Calculated properties

one Re atom on free-standing monolayer InSe with one Se vacancy in the upper face; HSE06+rVV10 on r2SCAN+rVV10 geometries (remark: not checked against measurements; a trap on the path costs more to leave; from below, a trap on the path costs more to leave; assumes that the spin changes freely; leaving the opening costs more); penetration barrier from above, relative to the landing site 1.31 eV; through-sheet diffusion barrier from below, starting at the landing site 0.77 eV
one zirconium atom on an unsupported 1T-phase TiS2 monolayer with one sulfur vacancy on the upper side; RPBE on r2SCAN+rVV10 geometries (remark: not checked against measurements; the atom pulls one of the sheet's from its place; a trap on the path costs more to leave; from below, a trap on the path costs more to leave; assumes that the spin changes freely); penetration barrier from above, relative to the landing site 0.80 eV; through-sheet diffusion barrier from below, starting at the landing site 0.82 eV